ZnPtPd2 [P4/mmm, No. 123] by HSE03 (remark: doubtful) -> average electron speed at the Fermi level 4.416 10⁵ m/s
VTaP2 [P-3m1, No. 164], lattice parameters set to VWP2 values by DFT (PBEsol) (remark: doubtful) -> average electron speed at the Fermi level 2.742 10⁵ m/s, unscreened plasma frequency along c 3.324 eV
VPd [P4/nmm, No. 129], lattice parameters set to TaPd values by MS-PBEl (remark: doubtful) -> average electron speed at the Fermi level 2.528 10⁵ m/s
RuLiZn2 [Fm-3m, No. 225] by WC (remark: doubtful) -> average electron speed at the Fermi level 5.098 10⁵ m/s
Cu2NiPt [P4/mmm, No. 123] by DFT (r2SCAN) -> average electron speed at the Fermi level 2.722 10⁵ m/s
MgSc2Ir [P4/mmm, No. 123], lattice parameters set to MgSc2Ni values by HSE03+SOC (remark: doubtful) -> average electron speed at the Fermi level 3.904 10⁵ m/s
CdRh2Zn [Fm-3m, No. 225] by DFT-LDA (remark: doubtful) -> average electron speed at the Fermi level 4.282 10⁵ m/s
PtCu3 [Pm-3m, No. 221], -1.2% equibiaxial strain in (001) by r2SCAN-L (remark: doubtful) -> average electron speed at the Fermi level 5.904 10⁵ m/s